Simulation summary

cobalt monosilicide (CoSi) in Immm, No. 71 was studied in r2SCAN meta-GGA, where its atomic volume equals 11 A^3/atom.